monoclinic La₄IrRh₃Au₂ (Cm, monoclinic), uniaxially strained by +0.75% along [100] by DFT-r2SCAN -> longest La–X distance (X = first-shell neighbor) 3.483 Å, ⟨ε⊥⟩ -0.264 %
monoclinic BiIn₂YTe₆ (Cm, monoclinic) by r2SCAN+D3(BJ) (remark: doubtful) -> hole effective mass (harmonic mean over directions) 0.380 mₑ
trigonal In₃Ga₃N₅As (P3m1, trigonal) by SevenNet-0 (machine-learned potential) -> Voigt–Reuss–Hill shear modulus 32.57 GPa, aggregate Young's modulus Y (VRH) 86.63 GPa, elastic modulus C11 124.8 GPa, elastic modulus C12 60.94 GPa, elastic modulus C13 60.92 GPa, elastic modulus C33 151.4 GPa
trigonal Cd₅MgSSe₅ (P3m1, trigonal) by PET-MAD-S 1.6 (machine-learned potential) -> lowest optical phonon frequency at Γ (imaginary shown as negative) 23.41 cm⁻¹
monoclinic W₂Ta₂C₃ (C2/m, monoclinic) by BLYP -> D(E) averaged from about 0.2 eV below to about 0.2 eV above EF 0.330 states/eV per atom
MnBr3 (R-3), spins alternating (0001) planes by optPBE-vdW -> largest on-site spin moment 3.755 μB, total energy relative to the ferromagnetically initialized calculation 20.58 meV per Mn atom
tetragonal LaCuOSe (P4/nmm, tetragonal) by DFT-PBEsol -> lowest optical phonon frequency at Γ (imaginary shown as negative) 50.64 cm⁻¹, direction-averaged optical dielectric constant 8.325, directionally averaged long-wavelength refractive index 2.885
tetragonal TiFe₂Al (P4/mmm, tetragonal), -0.75% (100) biaxial strain by DFT-r2SCAN -> volume per atom 12 Å^3/atom
Bi2SbTe3 (P-3m1), -1.5% uniaxial strain along [0001] by rev-vdW-DF2 -> strain energy 0.907 meV/atom, uniaxial stress (tension positive) -0.463 GPa
trigonal NpAlGa (P3m1, trigonal) by PET-OMat-S (machine-learned potential) -> aggregate shear-wave velocity VS 2.134 km s⁻¹, ΘD (elastic) 265.2 K
orthorhombic Sr₂Rh₂Pd (Immm, orthorhombic) by PET-OMat-S (machine-learned potential) (remark: without LO-TO splitting) -> ω_max(Γ) 237 cm⁻¹
cubic MgTiFe₄ (F4̄3m, cubic) by r2SCAN+rVV10 (remark: doubtful) -> D(E) averaged from about 0.2 eV below to about 0.2 eV above EF 0.985 states/eV per atom, spin polarization around the Fermi energy -64.25 %, Voigt–Reuss–Hill shear modulus 65.75 GPa, aggregate Young's modulus Y (VRH) 163.9 GPa, elastic modulus C11 168.1 GPa, elastic modulus C12 77.35 GPa
rhombohedral Ta₂Co₃Cu (R3̄m, rhombohedral) by mBEEF (remark: doubtful: a missing or small moment may come from starting with too little spin, or none) -> E_form 0.0 eV per atom
tetragonal Co₆PtPd (P4/mmm, tetragonal), +3.6% strain along the [110] axis, no transverse cell relaxation by PBEsol+SOC -> D(E) averaged from about 0.2 eV below to about 0.2 eV above EF 1.175 states/eV per atom, largest on-site spin moment 1.800 μB, maximum absolute local orbital moment 0.089 μB
triclinic C₁₀H₁₄FeN₄O₁₂ (P1̄, triclinic), 2 GPa by rVV10 -> net magnetization 0.1 μB per atom
Na2SiMoN4 (I-4), +3% biaxial strain in the (001) plane by HISS -> calculated VBM–CBM gap 4.0 eV